First-principles data

1. LiSrBi in Pnma: HSEsol net moment 0.00 μB/atom
2. LiIr2P2 in P3121: r2SCAN meta-GGA net moment 0.00 μB/atom
3. BaHfCl6 in P-31c: r²SCAN+rVV10 net moment 0.00 μB/atom
4. Fr2AgAsBr6 in P4mm: r²SCAN+rVV10 net moment 0.00 μB/atom
5. Ga₂Pr in P6/mmm: DFT (PBE) (remark: 4f moments left out) net moment 0.00 μB/atom
6. UNi2H6 in P6/mmm: r2SCAN meta-GGA net moment 0.00 μB/atom
7. VMnI₆ in Fdd2: r²SCAN+rVV10 net moment 0.75 μB/atom
8. orthorhombic NaBF₄: DFT (PBE) net moment 0.00 μB/atom
9. PdMgBiRbO₆ in P312: r2SCAN meta-GGA net moment 0.00 μB/atom
10. Ba3MgS4 in I-43m: r2SCAN meta-GGA net moment 0.00 μB/atom
11. K3NdIr2O9 in P63/mmc: r2SCAN meta-GGA (remark: 4f moments left out) net moment 0.00 μB/atom
12. Ga₂Co₂Mn in P-3m1: DFT (PBE) net moment 0.00 μB/atom